With HSE06 on r2SCAN geometries, we obtain for an In atom (bonded to 5 O at 2.05 to 2.39 Å) in a-InGaZnO4 obtained at a quenching rate of 270 K ps⁻¹ (undefected host, quenched structure no. 2) (remark: such values missed their lab check, which had only other elements; a learned potential made the glass) a ¹¹⁵In quadrupolar coupling constant C_Q of -270 MHz.